Calculated properties

According to optB88-vdW, Cd4 S1 Se1 Te2 (Pm) has a bulk elastic modulus of 42 GPa.
At the SevenNet-0 (machine-learned potential) level, Cu2 Mo1 Ti1 (P4mm) (remark: doubtful: it relaxed to a cell whose proportions differ from the given one's by over 8%) shows a bulk elastic modulus of 183 GPa.
At the SevenNet-l3i5 (machine-learned potential) level, Al1 Ga1 Pd1 Pt1 (P4mm) (remark: doubtful: it relaxed to a cell whose proportions differ from the given one's by over 8%) shows a bulk elastic modulus of 139 GPa.
According to SevenNet-l3i5 (machine-learned potential), ScAlO3 (R32) has a bulk elastic modulus of 196 GPa. In the lab, ScAlO3 (orthorhombic perovskite, Pnma) shows a bulk modulus of 232 GPa (298 K).
At the r2SCAN+D3(BJ) level, cuprite (dicopper oxide) shows a bulk elastic modulus of 130 GPa. As measured, Cu2O (Pn-3m) has a bulk modulus of 110 GPa (cuprite, 300 K, adiabatic).
According to MACE-MPA-0 (machine-learned potential), Mo1 S2 Zr1 (Pmm2) has a bulk elastic modulus of 178 GPa.
According to GFN1-xTB (tight binding), Ga2Al4PAs5 (Cm) has a bulk elastic modulus of 65 GPa.
According to SevenNet-l3i5 (machine-learned potential), Ge1 O7 Sc2 Si1 (Cm) has a bulk elastic modulus of 147 GPa.
At the PET-OMat-S (machine-learned potential) level, TaWCN (P4/mmm) shows a bulk elastic modulus of 326 GPa.
According to optB88-vdW, cubic perovskite lead metastannate has a bulk elastic modulus of 135 GPa.
According to MACE-MPA-0+D3(BJ) (machine-learned potential), Al2 Cd1 O6 Sn1 (P-3m1) has a bulk elastic modulus of 120 GPa.
At the SevenNet-0 (machine-learned potential) level, Co1 Fe1 Mn2 Ti2 V2 (P4mm) shows a bulk elastic modulus of 211 GPa.
At the MACE-MPA-0 (machine-learned potential) level, Ag2 Li1 Sn1 (Pm-3m) shows a bulk elastic modulus of 55 GPa.
At the MACE-MPA-0 (machine-learned potential) level, Cs1 O2 V1 (P4/mmm) (remark: not the ground state) shows a bulk elastic modulus of 56 GPa.
At the PET-OMAD-S (machine-learned potential) level, F2 S1 Sn1 (P4/mmm) shows a bulk elastic modulus of 61 GPa.
At the PBE+D3(BJ) level, Br1 Cl1 N2 Ti2 (Pmm2) shows a bulk elastic modulus of 47 GPa.